Simulation summary

1. MgSeO₄ (magnesium selenate) (space group Cmce, #64): r2SCAN vibrational free energy at 50 K 76 meV atom⁻¹, vibrational free energy at 100 K 74 meV atom⁻¹, vibrational free energy at 200 K 65 meV atom⁻¹, vibrational free energy at 298 K 49 meV atom⁻¹, vibrational free energy at 600 K -34 meV atom⁻¹, vibrational free energy at 1000 K -198 meV atom⁻¹